First-principles data

1. C30H24N4 [P-1]: HSE06 computed least direct gap 1.10 eV, computed band gap with spin-orbit coupling 1.10 eV
2. Cl2 F1 Ti1 [Immm]: HSE06 computed least direct gap 2.90 eV